DFT results

popovite (Cu5O10As2)
functional: r2SCAN+U
bulk modulus: 92 GPa

PbP2S6 [R3, No. 146]
functional: HSE06
theoretical least direct gap: 1.04 eV